DFT results

- Ag4ZnCa (space group F-43m), cell parameters taken from CaMgAg4: r2SCAN meta-GGA mean nearest-neighbour distance 2.947 Å, mean bond length between the Zn site and its 16 nearest neighbours 3.310 Å